Formula, Space group, System, Method, Calculated electronic band gap [eV]
Ni2Fe3(001) surface, "Immm, orthorhombic", 13.3 Å film, vdW-DF-cx, 0.0